Formula	Space group	Functional	Heat of formation [eV atom⁻¹]
LaRuPbSi	#11	HSE06	-0.80